Simulation summary

pristine Co(0001), surface Co atom (bonded to 9 Co, and to O of the adsorbate; 0.1 Å above the adsorbate-free surface's top heavy atom; one of 2 alike) beside intact adsorbed MeCHO, adsorbed at a surface density of 1.19 × 10¹⁴ per cm² | r2SCAN ΔSCF on r2SCAN+rVV10 geometries (remark: about the mean of a spin-split line) | Co 2p3/2 binding energy shift relative to the substrate peak: -0.10 eV | initial-state Co 2p3/2 chemical shift referenced to the substrate signal: -0.11 eV | Co 2p3/2 final-state shift vs. the substrate line: 0.01 eV